Calculated properties

| compound | symmetry | theory | field gradient Vzz (Ti) [×10²¹ V/m²] | field gradient's asymmetry (Ti) | quadrupole coupling size (Ti) [MHz] | highest NQR line (Ti) [MHz] | field gradient Vzz (Fe) [×10²¹ V/m²] | field gradient's asymmetry (Fe) |
|---|---|---|---|---|---|---|---|---|
| tetragonal Ti2FeNiPt2Al2 | P-4m2 | r2SCAN | -0.78 | 0.89 | 4.69 | 0.918 | 0.09 | 0.00 |